Formula	Case	Method	Remark	Result
indium gallium oxide (amorphous, 1 In per 5 Ga)	Ga atom (with a share of the trapped electrons; neighbours O at 1.84, 1.91 and 1.97 Å; nearest metal Ga at 2.43 Å; 1.39 Å from the defect) at an O vacancy with one H 2.9 Å away (charge -1; as H on metal; the missing O was bonded to 4 Ga; the metals nearest to the vacant site are Ga at 1.4 Å, Ga at 1.5 Å, Ga at 2.4 Å, Ga at 3.5 Å and Ga at 3.8 Å)	HSE06 on r2SCAN geometries	such values missed their lab check; a learned potential made the glass; metals trap two of the electrons, and in HSE06 such forms are almost never as stable as charge +1; the sign means little, as η is near 1	⁷¹Ga quadrupole coupling C_Q (eQV_zz/h) -25.1 MHz; EFG tensor asymmetry 0.91
gallium zinc oxide (amorphous, 5 Ga per 1 Zn)	Ga atom (with a share of the trapped electrons; neighbours O at 1.87, 1.89 and 1.95 Å; nearest metal Ga at 2.43 Å; 1.6 Å from the defect) at an O vacancy holding one H (charge -1; as H on metal; the missing O was bonded to 3 Ga and 1 Zn; nearest metals Ga at 1.6 Å, Ga at 1.7 Å, Ga at 2.3 Å, Zn at 2.6 Å and Ga at 3.4 Å)	r2SCAN	such values missed their lab check; a learned potential made the glass; metals trap two of the electrons	⁷¹Ga quadrupole coupling C_Q (eQV_zz/h) 27.3 MHz; EFG tensor asymmetry 0.48
Ga2O3 in the amorphous phase	Ga atom (neighbours O at 1.85, 1.85 and 1.89 Å; H at 1.57 Å; nearest metal Ga at 2.97 Å; 1.57 Å from the defect) at interstitial H (charge -1; as H on metal; nearest metals Ga at 1.6 Å, Ga at 1.8 Å, Ga at 2.8 Å, Ga at 2.8 Å and Ga at 3.0 Å)	LAK on r2SCAN geometries	such values missed their lab check; a learned potential made the glass; usually not the lowest form at this charge; includes a lasting rearrangement of the glass; the sign means little, as η is near 1	⁷¹Ga quadrupole coupling C_Q (eQV_zz/h) 9.5 MHz; EFG tensor asymmetry 0.96
gallium zinc oxide (amorphous, 2 Ga per 1 Zn)	Ga atom (bonded to 4 O; 3.81 Å from the defect) at an O vacancy holding one H (charge +1; as H on metal; the missing O was bonded to 2 Ga and 1 Zn; nearest metals Ga at 1.7 Å, Zn at 1.8 Å, Ga at 3.0 Å, Zn at 3.3 Å and Ga at 3.5 Å)	LAK on r2SCAN geometries	such values missed their lab check; a learned potential made the glass	⁷¹Ga quadrupole coupling C_Q (eQV_zz/h) -17.1 MHz
indium gallium oxide (amorphous, 1 In per 2 Ga)	Ga atom (bonded to 4 O; to 5 O without the defect; 2.26 Å from the defect) at an O vacancy (charge +2; the missing O was bonded to 3 In and 1 Ga; nearest metals Ga at 2.3 Å, In at 2.3 Å, In at 2.4 Å, In at 2.7 Å and Ga at 2.9 Å)	LAK on r2SCAN geometries	such values missed their lab check; a learned potential made the glass	⁷¹Ga quadrupole coupling C_Q (eQV_zz/h) -19.3 MHz